inverse spinel cobalt ferrite (Imma, No. 74) / HSEsol / calculated VBM–CBM gap: 1.82 eV